Q: What does PBEsol ΔSCF on r²SCAN+rVV10 geometries give for a C atom (bonded to 2 H, N and C) of intact adsorbed (3-aminopropyl)triethoxysilane on (0001) surface of ruthenium with every fcc hollow occupied by one hydrogen atom (adsorption density 0.63 nm⁻²) (remark: not checked against measurements; at best metastable, as a reacted form is lower)?
A: The core-level C 1s binding-energy shift (relative to C bonded to 2 H, N and C in gaseous APTES, after adding the adsorbate-free surface's work function) is -0.40 eV.

Task: estimate the PBEsol ΔSCF on r²SCAN+rVV10 geometries result for a C atom (in C2H6N; bonded to 3 H and N; one of 2 alike) of the adsorbed product of the step Ti(NMe2)4 → Ti(NMe2)3* + NMe2* on clean Ta(110) (adsorption density 0.81 nm⁻²) (remark: not checked against measurements; the product may have lower forms).
Answer: core-level C 1s binding-energy shift (relative to C bonded to 3 H and N in gaseous Ti(NMe2)4, a mean over 8 such atoms, after adding the adsorbate-free surface's work function) -0.53 eV

Task: estimate the PBEsol ΔSCF on r²SCAN+rVV10 geometries result for a C atom (in C2H4; bonded to 2 H and C, and to Cu of the surface; one of 2 alike) of the adsorbed product of the step Et* → CH2=CH2* + H* (earlier: Et is adsorbed alone) on clean Cu(111) (adsorption density 1.14 nm⁻²) (remark: not checked against measurements; the product may have lower forms).
Answer: core-level C 1s binding-energy shift (relative to C bonded to 3 H and C in gaseous C2H6, after adding the adsorbate-free surface's work function) -1.80 eV

Task: estimate the HSE06 ΔSCF on r²SCAN+rVV10 geometries result for a C atom (bonded to H, C and N; one of 2 alike) of intact adsorbed pyridine on bare Si(111), with adatoms and rest atoms (2×2) (adsorption density 0.65 nm⁻²) (remark: not checked against measurements; the real surface's full reconstruction is left out; less sure, as electrons probably drifted into a level that the hole pulls down).
Answer: core-level C 1s binding-energy shift (relative to C bonded to H, N and C in gaseous pyridine) -1.74 eV

Q: What does PBEsol ΔSCF on r²SCAN+rVV10 geometries give for a C atom (bonded to 3 H and C; one of 2 alike) of intact adsorbed ZnEt2 on pristine Si0.5Ge0.5(100) with buckled dimers in a p(2×2) arrangement (adsorption density 0.82 nm⁻²) (remark: not checked against measurements; one random arrangement of the alloy; at best metastable, as a reacted form is lower)?
A: The core-level C 1s binding-energy shift (relative to C bonded to 3 H and C in gaseous ZnEt2) is -1.49 eV.

Q: What does HSE06 ΔSCF give for a C atom (bonded to 1 H at 1.11 Å and 3 Si at 1.94 to 1.98 Å; bonded to the added H; 3.8 Å into the 4H-SiC from the interface) at interstitial H (charge +1; 4.8 Å into the 4H-SiC from the interface) in a stack of nitrided SiO2 on 4H-SiC(11-20) (remark: atoms' shifts narrowly missed their lab check; one small model of the interface)?
A: The core-level C 1s binding-energy shift (relative to the mean line inside the 4H-SiC without the defect) is 1.63 eV.

Q: What does HSE06 ΔSCF on r²SCAN+rVV10 geometries give for a C atom (in a molecule with no bond to the surface; bonded to 3 H and C; one of 2 alike) of intact adsorbed iPrOH on α-cristobalite SiO2(101) with 4.9 single silanols per nm² (coverage 0.61 per nm²) (remark: not checked against measurements)?
A: The core-level C 1s binding-energy shift (relative to C bonded to 3 H and C in gaseous iPrOH, a mean over 2 such atoms) is 0.07 eV.

Task: estimate the HSE06 ΔSCF on r²SCAN+rVV10 geometries result for a C atom (in a molecule with no bond to the surface; bonded to 2 H, C and Si) of intact adsorbed Si(nPr)(OMe)3 on (0001) surface of β-Si3N4 with NH2 and NH coverages of 6.0 and 6.0 nm⁻² (adsorption density 0.67 nm⁻²) (remark: not checked against measurements).
Answer: core-level C 1s binding-energy shift (relative to C bonded to 2 H, C and Si in gaseous Si(nPr)(OMe)3) -0.79 eV

Q: What does r²SCAN ΔSCF on r²SCAN+rVV10 geometries give for a C atom (bonded to 3 F and C; C-F 1.32 to 1.38 Å, C-C 1.56 Å) of intact adsorbed hexafluoroacetylacetone (enol) on hydroxylated m-HfO2(001) at a bridging OH coverage of 7.6 nm⁻² (adsorption density 0.95 nm⁻²) (remark: not checked against measurements; at best metastable, as a reacted form is lower)?
A: The core-level C 1s binding-energy shift (relative to C bonded to 3 F and C in gaseous Hhfac, 1.32, 1.34, 1.35 and 1.54 Å from its heavy neighbours) is -0.95 eV, the initial-state part of the C 1s shift (relative to C bonded to 3 F and C in gaseous Hhfac, 1.32, 1.34, 1.35 and 1.54 Å from its heavy neighbours) is 0.23 eV and the final-state (screening) part of the C 1s shift (relative to C bonded to 3 F and C in gaseous Hhfac, 1.32, 1.34, 1.35 and 1.54 Å from its heavy neighbours) is -1.18 eV.

Q: What does r²SCAN ΔSCF on r²SCAN+rVV10 geometries give for a C atom (in C9H17HfN2; bonded to 3 H and N; 2.5 Å above the adsorbate-free surface's top heavy atom; one of 2 alike) of reacted HfCp(NMe2)3 (split into C9H17HfN2 (on Al and N) and C2H6N (on Al)) on bare AlN(10-10) (coverage 0.59 per nm²) (remark: not checked against measurements; other products may be lower)?
A: The core-level C 1s binding-energy shift (relative to C bonded to 3 H and N in gaseous HfCp(NMe2)3) is -0.07 eV, the initial-state part of the C 1s shift (relative to C bonded to 3 H and N in gaseous HfCp(NMe2)3) is 1.15 eV and the final-state (screening) part of the C 1s shift (relative to C bonded to 3 H and N in gaseous HfCp(NMe2)3) is -1.22 eV.

Q: What does r²SCAN ΔSCF on r²SCAN+rVV10 geometries give for a C atom (in a molecule with no bond to the surface; bonded to 2 H and 2 C; one of 2 alike) of intact adsorbed BuOH on hydroxylated (0001) surface of α-Al2O3 with a bridging OH density of 15.3 nm⁻² (adsorption density 0.73 nm⁻²) (remark: not checked against measurements)?
A: The core-level C 1s binding-energy shift (relative to C bonded to 2 H and 2 C in gaseous BuOH, a mean over 2 such atoms) is -0.88 eV, the initial-state part of the C 1s shift (relative to C bonded to 2 H and 2 C in gaseous BuOH, a mean over 2 such atoms) is -0.03 eV and the final-state (screening) part of the C 1s shift (relative to C bonded to 2 H and 2 C in gaseous BuOH, a mean over 2 such atoms) is -0.85 eV.

Q: What does r²SCAN ΔSCF on r²SCAN+rVV10 geometries give for a C atom (bonded to H, C and N; one of 2 alike) of intact adsorbed imidazole on p(2×1)-O/Mo(110) (0.5 ML, threefold hollow) (adsorption density 0.89 nm⁻²) (remark: not checked against measurements; at best metastable, as a reacted form is lower)?
A: The core-level C 1s binding-energy shift (relative to C bonded to H, C and N in gaseous imidazole, a mean over 2 such atoms, after adding the adsorbate-free surface's work function) is -0.35 eV, the initial-state part of the C 1s shift (relative to C bonded to H, C and N in gaseous imidazole, a mean over 2 such atoms, after adding the adsorbate-free surface's work function) is 2.23 eV and the final-state (screening) part of the C 1s shift (relative to C bonded to H, C and N in gaseous imidazole, a mean over 2 such atoms, after adding the adsorbate-free surface's work function) is -2.58 eV.

Task: estimate the r²SCAN ΔSCF result for a substitutional vanadium atom in cubic diamond (carbon) (charge +1, atom: C with 4 C at 1.53 to 1.57 Å and 1 V at 2.15 Å, 2.2 Å from the defect) (remark: such values missed their lab check; one k-point can split like atoms by about 0.3 eV).
Answer: core-level C 1s binding-energy shift (relative to the perfect crystal) 1.39 eV, initial-state part of the C 1s shift (relative to the perfect crystal) 1.58 eV and final-state (screening) part of the C 1s shift (relative to the perfect crystal) -0.19 eV

Task: estimate the HSE06 ΔSCF on r²SCAN geometries result for the selenium–carbon complex (Se_P–C_P) in zincblende indium phosphide [F-43m, no. 216] (charge 0, atom: C with 4 In at 2.20 to 2.24 Å, part of the defect) (remark: such values missed their lab check; one k-point can split like atoms by about 0.3 eV).
Answer: core-level C 1s binding-energy shift (relative to C on P's site at charge -1) 0.30 eV

Task: estimate the HSE06 ΔSCF on r²SCAN+rVV10 geometries result for a C atom (in C2H3O2; bonded to 2 O and C) of the adsorbed product of the step OH* + AcOH → OAc* + H2O on hydroxylated anatase TiO2(001) surface (4.7 terminal OH/nm²) (adsorption density 0.78 nm⁻²) (remark: not checked against measurements; the real surface's full reconstruction is left out; the product may have lower forms; less sure, as electrons probably drifted into a level that the hole pulls down).
Answer: core-level C 1s binding-energy shift (relative to C bonded to 2 O and C in gaseous AcOH) -0.87 eV

Task: estimate the HSE06 ΔSCF on r²SCAN+rVV10 geometries result for a C atom (in C10H10ClHf; bonded to H, 2 C and Hf; one of 10 alike) of reacted HfCp2Cl2 (split into C10H10ClHf (on O) and Cl (on Zr)) on hydroxylated m-ZrO2(-111) at a bridging OH coverage of 4.5 nm⁻² (adsorption density 0.75 nm⁻²) (remark: not checked against measurements; other products may be lower).
Answer: core-level C 1s binding-energy shift (relative to C bonded to H, 2 C and Hf in gaseous HfCp2Cl2) -0.57 eV

Task: estimate the PBEsol ΔSCF on r²SCAN+rVV10 geometries result for a C atom (bonded to 3 H and C; one of 4 alike) of intact adsorbed SiH2(NEt2)2 on amorphous InGaZnO4 with 6.9 OH groups/nm² (adsorption density 0.43 nm⁻²) (remark: not checked against measurements; one small patch, and a learned potential made the glass; the surface is metastable, as it has a lower form; at best metastable, as a reacted form is lower; a bond of the surface opens).
Answer: core-level C 1s binding-energy shift (relative to C bonded to 3 H and C in gaseous SiH2(NEt2)2) -0.76 eV

Q: What does all-electron r²SCAN ΔSCF on r²SCAN+rVV10 geometries give for a C atom (bonded to 3 H and Si; one of 3 alike) of gaseous trimethylsilane (SiHMe3) (isolated molecular species)?
A: The core-level C 1s binding-energy shift (relative to C bonded to 4 H in gaseous CH4) is -0.93 eV.

Q: What does PBEsol ΔSCF on r²SCAN+rVV10 geometries give for a C atom (bonded to 3 H and N) of intact adsorbed HNEtMe on pristine CoSi2(111) terminated by a complete Si–Co–Si triple layer (adsorption density 0.91 nm⁻²) (remark: not checked against measurements)?
A: The core-level C 1s binding-energy shift (relative to C bonded to 3 H and N in gaseous HNEtMe, after adding the adsorbate-free surface's work function) is -0.15 eV.

Task: estimate the PBEsol ΔSCF on r²SCAN+rVV10 geometries result for a C atom (in C5H14NSi; bonded to 3 H and Si; one of 3 alike) of reacted SiMe3(NMe2) (split into C5H14NSi (on Ti) and H (on Ti)) on clean Ti(0001) (adsorption density 0.84 nm⁻²) (remark: not checked against measurements; other products may be lower; the hole is probably overscreened in this small cell; a charge-transfer final state, so the main line may lie higher).
Answer: core-level C 1s binding-energy shift (relative to C bonded to 3 H and Si in gaseous SiMe3(NMe2), after adding the adsorbate-free surface's work function) -0.01 eV

Q: What does RPBE ΔSCF on r²SCAN+rVV10 geometries give for a C atom (bonded to 3 H and C; one of 2 alike) of intact adsorbed SiH3(NEt2) on clean NiSi(010) (Pnma setting, b the shortest axis) (adsorption density 0.89 nm⁻²) (remark: not checked against measurements; the thin slab distorts; the surface is metastable, as it has a lower form)?
A: The core-level C 1s binding-energy shift (relative to C bonded to 3 H and C in gaseous SiH3(NEt2), after adding the adsorbate-free surface's work function) is -0.78 eV.

Q: What does PBEsol ΔSCF on r²SCAN+rVV10 geometries give for a C atom (bonded to 3 H and N; one of 6 alike) of intact adsorbed Al(NMe2)3 on clean Rh(111) (adsorption density 1.01 nm⁻²) (remark: not checked against measurements)?
A: The core-level C 1s binding-energy shift (relative to C bonded to 3 H and N in gaseous Al(NMe2)3, after adding the adsorbate-free surface's work function) is -0.49 eV.

Q: What does RPBE ΔSCF on r²SCAN+rVV10 geometries give for a C atom (bonded to H and 2 C; one of 3 alike) of intact adsorbed pyridine on pristine NiAl(110) (adsorption density 1.08 nm⁻²) (remark: not checked against measurements; a charge-transfer final state, so the main line may lie higher)?
A: The core-level C 1s binding-energy shift (relative to C bonded to H and 2 C in gaseous pyridine, a mean over 3 such atoms, after adding the adsorbate-free surface's work function) is -1.09 eV.

Task: estimate the HSE06 ΔSCF on r²SCAN+rVV10 geometries result for a C atom (in C2H6N; bonded to 3 H and N; one of 2 alike) of reacted SiH(NMe2)3 (split into C4H13N2Si (on Ga and N) and C2H6N (on Ga)) on pristine GaN(10-10) (adsorption density 1.01 nm⁻²) (remark: not checked against measurements; other products may be lower).
Answer: core-level C 1s binding-energy shift (relative to C bonded to 3 H and N in gaseous SiH(NMe2)3) -1.03 eV

Task: estimate the PBEsol ΔSCF on r²SCAN+rVV10 geometries result for a C atom (in CH3; bonded to 3 H, and to O of the surface) of reacted AlMe2Cl (split into CH3AlCl (on Cu and O) and CH3O (with O from the slab, with no bond to the surface)) on pristine Cu2O(111) (adsorption density 0.81 nm⁻²) (remark: not checked against measurements; another termination may be more stable; the surface is metastable, as it has a lower form; other products may be lower; less sure, as electrons probably drifted into a level that the hole pulls down).
Answer: core-level C 1s binding-energy shift (relative to C bonded to 3 H and Al in gaseous AlMe2Cl) 1.60 eV

Q: What does HSE06 ΔSCF on r²SCAN+rVV10 geometries give for a C atom (bonded to 3 H and C) of intact adsorbed acetic acid on hydroxylated (0001) surface of hexagonal La2O3 with 10.0 OH groups per nm² (adsorption density 0.83 nm⁻²) (remark: not checked against measurements; one of several forms of this termination; the surface is metastable, as it has a lower form; at best metastable, as a reacted form is lower; a bond of the surface opens; a little less sure, as it converged slowly)?
A: The core-level C 1s binding-energy shift (relative to C bonded to 3 H and C in gaseous AcOH) is -2.59 eV.

Task: estimate the PBEsol ΔSCF on r²SCAN+rVV10 geometries result for a C atom (in C4H10Ga; bonded to 2 H, C and Ga; one of 2 alike) of the adsorbed product of the step GaEt3 → GaEt2* + Et* on pristine TiN(100) (adsorption density 0.86 nm⁻²) (remark: not checked against measurements; the product may have lower forms).
Answer: core-level C 1s binding-energy shift (relative to C bonded to 2 H, C and Ga in gaseous GaEt3, after adding the adsorbate-free surface's work function) -2.50 eV

Task: estimate the PBEsol ΔSCF on r²SCAN+rVV10 geometries result for a C atom (bonded to H, N and 2 C; one of 2 alike) of intact adsorbed SiH3(NiPr2) on clean W(110) (adsorption density 0.88 nm⁻²) (remark: not checked against measurements; partly dissociated, with a bond stretched by over 18%; at best metastable, as a reacted form is lower; the hole is probably overscreened in this small cell; a charge-transfer final state, so the main line may lie higher).
Answer: core-level C 1s binding-energy shift (relative to C bonded to H, N and 2 C in gaseous SiH3(NiPr2), after adding the adsorbate-free surface's work function) -0.72 eV